Computed values

oxygen interstitial in a-InGaZnO4, at a site where it rests at charge 0 as a peroxide ion, with O bonded to Ga at 1.87 Å, Zn at 2.24 Å, and O bonded to Zn at 2.02 Å, Zn at 2.17 Å, In at 2.31 Å by r2SCAN meta-GGA (remark: a learned potential made the glass; not checked against measurements, and a related check on crystals missed; a single hole may be bound too weakly; one site in one model; includes a lasting rearrangement of the glass) -> effective Hubbard correlation energy U of the defect -0.12 eV
O_i in a-In-Ga-Zn-O (In:Ga:Zn = 1:3:2), at a site where it rests at charge 0 as a peroxide ion, with O bonded to Ga at 1.92 Å, Zn at 2.12 Å, and O bonded to Ga at 1.89 Å, Zn at 2.00 Å by HISS (remark: a learned potential made the glass; not checked against measurements, and a related check on crystals missed; a single hole may be bound too weakly; one site in one model; includes a lasting rearrangement of the glass) -> effective Hubbard correlation energy U of the defect -1.03 eV